First-principles data

Compound	Case	Functional	Remark	Result
bare Ru(0001)	reaction Ir(acac)3 → C15H20IrO6* + H* (by C-H scission; Ir(acac)3 = tris(acetylacetonato)iridium), 1.57 nm² cell, gas at 10 Pa	transition-state theory on r²SCAN+rVV10	this method missed its lab check on sticking probabilities; assumes that the H is carried off; crowded by its periodic images; the adsorbed molecule has a nearly broken bond	log10(r_net / s⁻¹) per site at 150 °C, competing reactions neglected -0.9; log10(r_net / s⁻¹) per site at 250 °C, competing reactions neglected 1.8; log10(r_net / s⁻¹) per site at 350 °C, competing reactions neglected 3.5; log10(r_net / s⁻¹) per site at 450 °C, competing reactions neglected 3.9
clean TiN(100) surface	H2 adsorbed on a full inhibitor layer of iodoethane (bound by EtI → C2H5* + I*; 1.7 per nm²), 1.78 nm² cell, gas at 10 Pa	transition-state theory on rev-vdW-DF2//r²SCAN+rVV10	r2SCAN+rVV10 missed its lab check on layers' densities and losses	log10 of the equilibrium fractional coverage by the intact molecule at 250 °C, ignoring reactions -8.4
amorphous Si3N4 with 4.3 NH2 and 4.3 NH per nm², carrying the product of RuCpEt(CO)2 → RuC9H10O2* (with new covalent bonds)	reaction Ru(C5H5)Et(CO)2* + H2 → RuH(C5H5)(CO)2* + C2H6, 1.16 nm² cell	r²SCAN+rVV10	not checked against measurements; a higher saddle may lie on the way; an approximate top, which may be no true saddle; its edge-sharing tetrahedra may be unusually reactive; one patch of a glass that a learned potential made; the adsorbed and transition states count from slightly different forms of the surface; the reference surface relaxed to a lower form; the slab has a lower form	activation barrier relative to the adsorbed state 1.87 eV
clean (110) facet of W	reaction Si2Cl6 → Si(SiCl3)Cl2* + Cl* at a full inhibitor layer of butanethiol (bound by BuSH → C4H9S* + ½ H2; 6.1 per nm²), 1.48 nm² cell	optB88-vdW//r²SCAN+rVV10	not checked against measurements; from a constrained structure, not a true saddle; the inhibitors move aside, over an unknown barrier	TS energy relative to separated reactants 2.78 eV; activation barrier relative to the adsorbed state 3.27 eV; change in transition-state energy on inhibition, inhibited minus uninhibited, most favourable site on each surface 3.35 eV
NiSi(010) without adsorbates, in the Pnma convention that takes b as the shortest axis	reaction C5H14NSi* → CH2* + C4H12NSi* at a full inhibitor layer of (dimethylamino)trimethylsilane (bound by SiMe3(NMe2) → SiC5H14N* + ½ H2; 0.9 per nm²), 1.13 nm² cell	transition-state theory on optB88-vdW//r²SCAN+rVV10	r2SCAN+rVV10 missed its lab check on layers' densities and losses; the products may lie far above their lowest places; the slab has a lower form; with estimated vibrations	decadic logarithm of the reverse reaction rate constant, k in s⁻¹, at 250 °C 4.5
amorphous HfO2 with 6.7 × 10¹⁴ F atoms/cm²	reaction F* + HfCl4 → Cl* + HfFCl3, 1.19 nm² cell, gas at 10 Pa	transition-state theory on optB88-vdW//r²SCAN+rVV10	r2SCAN+rVV10 missed its lab check on sticking probabilities; one patch of a glass that a learned potential made; the saddle may be that of another motion; the slab has a lower form	decadic logarithm of the reverse reaction rate constant, k in s⁻¹, at 250 °C 7.7
H/Si(110) (1 H on each first-layer Si)	reaction MoOCl4 → MoOCl3* + Cl* (opening one of the surface's Si-Si bonds), 1.25 nm² cell	HSE06-D3(BJ)//r²SCAN+rVV10	not checked against measurements; a structure isn't fully relaxed; the path runs on past a lower product	final-state energy with products adsorbed, relative to reactants at infinite separation 0.04 eV
bare C54-TiSi2(001)	H2O adsorbed on a full inhibitor layer of acetylacetone (enol) (bound by Hacac → C5H7O2* + H*; 2.6 per nm²), 1.57 nm² cell	transition-state theory on optB88-vdW//r²SCAN+rVV10	r2SCAN+rVV10 missed its lab check on layers' densities and losses; includes a rearrangement of the surface; the slab has a lower form	log10(k_des/s⁻¹) for molecular desorption at 150 °C 12.1
clean (111) facet of Cu	reaction [CHO2]* + Ru(tmm)(CO)3 → [CHO2]Ru(tmm)(CO)2* + CO (Ru(tmm)(CO)3 = tricarbonyl(trimethylenemethane)ruthenium) at a full inhibitor layer of HCOOH (bound by HCOOH → CHO2* + ½ H2; 6.7 per nm²), less one molecule per cell,, 1.48 nm² cell, gas at 10 Pa	transition-state theory on r²SCAN+rVV10	not checked against measurements; with estimated vibrations	Arrhenius parameter E_a for the rate constant from the adsorbed state at 250 °C 1.51 eV; log10 of the attempt frequency for reaction from the adsorbed state in s⁻¹ at 250 °C 12.6; log k (base 10, k in s⁻¹) for the surface reaction from the adsorbed state at 250 °C -2.0; decadic logarithm of the reverse reaction rate constant, k in s⁻¹, at 250 °C 4.5; E_a for desorption of the gaseous product (Arrhenius, 250 °C) 1.04 eV; log10(A_des / s⁻¹) for the gaseous product at 250 °C 14.5
amorphous MoO3 with 4.1 OH per nm² (a model of molybdenum's native oxide), carrying the product of Ru(dmbd)(CO)3 → Ru(dmbd)(CO)2* + CO	reaction Ru(dmbd)(CO)2* + H2 → RuH(dmbd)(CO)2* + H* (with that H on an atom that held the fragment), 1.46 nm² cell, gas at 10 Pa	transition-state theory on HSE06-D3(BJ)//r²SCAN+rVV10	not checked against measurements; a structure isn't fully relaxed; from a constrained structure, not a true saddle; its electronic state is in doubt; one patch of a glass that a learned potential made; the adsorbed and transition states count from slightly different forms of the surface; the precursor's own reaction is doubtful; the product can fall back, so it assumes a further step that takes 1 s; the reference surface relaxed to a lower form; with estimated vibrations	log10(r_net / s⁻¹) per site at 150 °C, competing reactions neglected -4.6; log10(r_net / s⁻¹) per site at 250 °C, competing reactions neglected -3.2; log10(r_net / s⁻¹) per site at 350 °C, competing reactions neglected -3.6; log10(r_net / s⁻¹) per site at 450 °C, competing reactions neglected -4.6
Si0.5Ge0.5(100) with Si-OH and Ge-H on every dimer, zigzagging between the two sides of the row	reaction O-H* + MoCl5 → O-MoCl4* + HCl, 1.22 nm² cell, gas at 10 Pa	transition-state theory on optB88-vdW//r²SCAN+rVV10	not checked against measurements; one random arrangement of the alloy	E_a for desorption of the gaseous product (Arrhenius, 250 °C) 0.29 eV; 250 °C desorption rate constant of the gaseous product, as log10(k/s⁻¹) 12.7
Cl-terminated α-cristobalite SiO2(101) (4.9 Cl/nm²)	RuO4 adsorbed, 1.63 nm² cell	transition-state theory on optB88-vdW//r²SCAN+rVV10	not checked against measurements	Arrhenius parameter E_a of molecular desorption at 250 °C 0.32 eV; log10(k_des/s⁻¹) for molecular desorption at 150 °C 11.3; log10(k_des/s⁻¹) for molecular desorption at 250 °C 12.1; log10(k_des/s⁻¹) for molecular desorption at 350 °C 12.6; log10(k_des/s⁻¹) for molecular desorption at 450 °C 12.9
w-CoO(0001) with a bridging OH density of 5.7 × 10¹⁴ cm⁻² (Co native oxide model)	HfCl4 adsorbed on a full inhibitor layer of butylphosphonic acid (bound by BuPO3H2 → PC4H10O3* + H*; 2.8 per nm²), less one molecule per cell,, 1.40 nm² cell	rev-vdW-DF2//r²SCAN+rVV10	not checked against measurements; includes a rearrangement of the surface; this method nearly closes the oxide's gap	adsorption energy for molecular (undissociated) adsorption, negative if favourable -2.67 eV
hydroxylated wz-ZnO(0001) slab with a bridging OH surface density of 5.6 nm⁻²	reaction HfCl4 → HfCl3* + Cl* at a full inhibitor layer of (dimethylamino)trimethylsilane (bound by SiMe3(NMe2) + H* → SiC3H9* + C2H7N; 2.8 per nm²), 1.44 nm² cell, gas at 10 Pa	transition-state theory on optB88-vdW//r²SCAN+rVV10	not checked against measurements; the polar slab has an unscreened field; with estimated vibrations	log k (base 10, k in s⁻¹) for the surface reaction from the adsorbed state at 250 °C -0.2
hydroxylated rutile SnO2(110) with terminal and bridging OH at 4.7 and 4.7 per nm² respectively	reaction O-H* + MoO2Cl2 → O-MoO2Cl* + HCl, 1.29 nm² cell, gas at 10 Pa	transition-state theory on r²SCAN+rVV10	this method missed its lab check on sticking probabilities; sensitive to the slab's thickness	Arrhenius parameter E_a for the rate constant from the adsorbed state at 250 °C 0.60 eV; log10 of the attempt frequency for reaction from the adsorbed state in s⁻¹ at 250 °C 13.3; log k (base 10, k in s⁻¹) for the surface reaction from the adsorbed state at 250 °C 7.6; decadic logarithm of the reverse reaction rate constant, k in s⁻¹, at 250 °C 10.1; log10 of the reactive uptake coefficient at 250 °C -1.1
distorted bare cubic TaN(100) surface	reaction aniline → NHPh* + H* (by N-H scission, on the surface's metal atoms), 1.54 nm² cell	r²SCAN+rVV10	a structure isn't fully relaxed; the ideal slab's distortion is peculiar to this cell	N–H separation at the saddle point for the bond that breaks 1.44 angstrom; lower bound on ν_imag of the transition state 1554 cm⁻¹
bare Mo(110)	reaction C11H19O2* + H2 → Hthd + H* at a full inhibitor layer of 2,2,6,6-tetramethyl-3,5-heptanedione (enol) (bound by Hthd → C11H19O2* + ½ H2; 1.3 per nm²), 1.54 nm² cell, gas at 10 Pa	transition-state theory on optB88-vdW//r²SCAN+rVV10	r2SCAN+rVV10 missed its lab check on layers' densities and losses	E_a for desorption of the gaseous product (Arrhenius, 250 °C) 2.64 eV; 250 °C desorption rate constant of the gaseous product, as log10(k/s⁻¹) -5.5
bare Co(0001)	(2,4-dimethylpentadienyl)(ethylcyclopentadienyl)ruthenium adsorbed, 0.84 nm² cell	RPBE//r²SCAN+rVV10	not checked against measurements; a lower, reacted state exists	adsorption energy for molecular (undissociated) adsorption, negative if favourable 0.60 eV
amorphous Al2O3 surface with an OH density of 7.2 nm⁻²	reaction O-H* + MoO2(acac)2 → O-MoO2(acac)* + Hacac (MoO2(acac)2 = bis(acetylacetonato)dioxomolybdenum) at a full inhibitor layer of bis(dimethylamino)dimethylsilane (bound by SiMe2(NMe2)2 + H* → SiC4H12N* + C2H7N; 1.8 per nm²), less one molecule per cell,, 1.11 nm² cell, gas at 10 Pa	transition-state theory on r²SCAN+rVV10	not checked against measurements; one patch of a glass that a learned potential made; the slab has a lower form; with estimated vibrations	E_a for desorption of the gaseous product (Arrhenius, 250 °C) 0.79 eV; log10(A_des / s⁻¹) for the gaseous product at 250 °C 17.9; 250 °C desorption rate constant of the gaseous product, as log10(k/s⁻¹) 10.3
hydroxylated monoclinic ZrO2(-111), with 4.5 bridging OH per nm², carrying the product of O-H* + Ru(EtCp)(dmpd) → O-Ru(EtCp)* + Hdmpd	reaction Ru(EtCp)* + H2 → RuH(EtCp)* + H* (with that H on an atom that held the fragment), 1.33 nm² cell	optB88-vdW//r²SCAN+rVV10	not checked against measurements; the reference surface relaxed to a lower form; the surface rearranged as it relaxed	final-state energy with products adsorbed, relative to reactants at infinite separation -0.57 eV
amorphous WO3 with 4.1 OH per nm² (a model of tungsten's native oxide)	reaction C6H11* + H2 → C6H12 + H* at a full inhibitor layer of 3-hexyne (bound by hexyne + H* → C6H11*; 2.7 per nm²), 1.46 nm² cell	r²SCAN+rVV10	this method missed its lab check on layers' densities and losses; an approximate top, which may be no true saddle; one patch of a glass that a learned potential made	activation barrier relative to the adsorbed state 2.74 eV; TS energy relative to separated reactants 2.67 eV